crystal; space group; case; functional; remark; result
Ru5Si3; Pbam; (010) surface, ending in RuSi over Ru; r2SCAN; -; work function 4.51 eV
half-Heusler MgPdSb(100) surface; -; terminated by Pd over MgSb; r2SCAN; -; work function 4.21 eV
Ga2TeS2; I4_1md, no. 109; Te antisite on the S site, growth conditions giving the lowest defect formation energy; r2SCAN+rVV10 with HSE06 band edges; -; "formation energy with Fermi level at valence band top (charge +2) 0.92 eV; formation energy with Fermi level at valence band top (charge +1) 0.39 eV; formation energy with Fermi level at valence band top (charge 0) 0.26 eV; formation energy with Fermi level at valence band top (charge -1) 3.24 eV; formation energy with Fermi level at valence band top (charge -2) 5.63 eV"
KCa(NH2)3; P21/c; (100) surface, ending in half a plane of H over half a plane of H and N; r2SCAN; -; surface energy 0.13 J/m2
Ti3.75Mn1.25Ge3; P6_3/mcm, no. 193; randomly mixed alloy; r2SCAN; -; "mean sizes of spin moments in atomic spheres (Mn) 3.47 μB; mean sizes of spin moments in atomic spheres (Ti) 0.14 μB"
SrTeO4; Pbcn, no. 60; substitutional N on the O site, Wyckoff position 8d at (0.19, 0.46, 0.57); r2SCAN with HSE06 band edges; -; "unpaired electrons (charge +1) 0.00; unpaired electrons (charge 0) 1; unpaired electrons (charge -1) 0.00"
magnesium oxide (MgO); -; N-vacancy pair (N_O–V_O); HSE06; N_O–v_O(+5) may not be converged; net spin moment (charge +5) 0 μB
barium zirconium fluoride (BaZrF6); Cmme, no. 67; substitutional K on the Ba site; r2SCAN with HSE06 band edges; further charges may be stable; "transition level above valence band (0/-1) 2.52 eV; transition level below conduction band (0/-1) 6.19 eV"
Tl2MnF5·H2O(010) surface; Cmcm, no. 63; terminated by 2 F over 2 Tl; r2SCAN+U+rVV10; -; moment within spheres of topmost atoms (Mn) 3.25 μB
ordered Sr0.5Ca0.5F2; R-3m, no. 166; Ca vacancy; r2SCAN with HSE06 band edges; further charges may be stable; "unpaired electrons (charge 0) 0.00; unpaired electrons (charge -1) 1; unpaired electrons (charge -2) 0.00"
zinc-blende InP; F-43m; Be on In's site next to C on P's site; r2SCAN; -; transition level above valence band (-1/-2) 0.15 eV
NbVO5; Pnma; (011) surface, ending in O over half a plane of O and V, from the bulk band edges; r2SCAN; -; electron affinity 6.88 eV
CsN3O4; Pca21; (100) surface, ending in O over Cs and N, from the bulk band edges; r2SCAN; -; electron affinity 3.18 eV
Yb2Sn intermetallic; P6_3/mmc, no. 194; (0001) surface plane, terminated by YbSn over Yb; r2SCAN; -; work function 3.39 eV
ordered GaAs0.25P0.75; P-43m, no. 215; substitutional O on the As site; r2SCAN with HSE06 band edges; further charges may be stable; "transition level above valence band (+1/-1) 1.29 eV; transition level below conduction band (+1/-1) 0.65 eV"
NbxSc1−xB2 (x = 0.75); P6/mmm, no. 191; randomly mixed alloy; r2SCAN; -; "mixing energy -76.7 meV/atom; interaction parameter -1.228 eV per shared site; density 6.09 g/cm³; volume above Vegard's law -1.1 %"
ordered Hf0.5Zr0.5O2; Pc, no. 7; Sr-vacancy pair (Sr_Hf–V_O), alloy with ordered site occupancy; r2SCAN; the host may rearrange around Sr_Hf–v_O(+2); binding energy (positive if they attract) (Sr_Hf(0) + v_O(+2) → Sr_Hf–v_O(+2)) 1.08 eV
NZP-type RbZr2(PO4)3; -; substitutional C on the O site, Wyckoff site 36f, x = 0.05, y = 0.21, z = 0.2; HSE06; further charges may be stable; "transition level above valence band (+4/+2) 1.52 eV; transition level below conduction band (+4/+2) 4.81 eV; transition level above valence band (+2/0) 2.55 eV; transition level below conduction band (+2/0) 3.78 eV; transition level above valence band (0/-1) 4.06 eV; transition level below conduction band (0/-1) 2.27 eV"
bismuth scandium oxide (Bi3ScO6); R-3, no. 148; (10-10) surface plane, terminated by Bi over Bi, O (out of 3 O), O, 2 O (out of 3 O) and BiO; r2SCAN; -; "filled surface states above valence top 0.10 eV; tensile surface stress averaged over directions 0.3 N/m"
Cu2InAlTe4; I-42m; In on Al's site, in the growth that favours it most; r2SCAN+rVV10 with HSE06 band edges; -; formation energy with Fermi level in mid gap 0.06 eV
silver cadmium aluminum sulfide (AgCd2AlS4); I-42m, no. 121; Cd antisite on the Al site, growth conditions giving the lowest defect formation energy; r2SCAN with HSE06 band edges; further charges may be stable; "formation energy with Fermi level at valence band top (charge +1) 1.66 eV; formation energy with Fermi level at valence band top (charge 0) 1.32 eV; formation energy with Fermi level at valence band top (charge -1) 1.96 eV"
A15 V3As; Pm-3n; neutral As vacancy, As-rich; r2SCAN; ends as V on As's site beside a vacancy of V; formation energy 4.80 eV
BaMgRhIn3 intermetallic; Pmma, no. 51; neutral Ba vacancy, Ba-rich regime; r2SCAN; -; "unrelaxed formation energy 3.10 eV; change of net moment 0.0 μB"
zincblende ZnS; -; Cl diffusing interstitially, singly positive; HSE06; "In earlier runs, with structures that HSE06 relaxed itself, its barrier was 0.89 eV, so r2SCAN's may not suit this or the later methods; this method missed its lab check"; migration barrier (in all three dimensions) 0.73 eV